DFT results

According to r2SCAN on HSE06 geometries, N on O's site next to N on O's site in rutile SnO2 (P42/mnm) (charge 0, spin 1, about C2h symmetry, nucleus: Sn with 6 O at 2.04 to 2.07 Å, 4.71 Å from the atom with the most spin, mean of 2 alike) (remark: the isotropic part lacks core polarization) has a ¹¹⁹Sn isotropic hyperfine parameter of 15.3 MHz and a ¹¹⁹Sn dipolar hyperfine coupling T (A∥ = a_iso + 2T) of 0.33 MHz.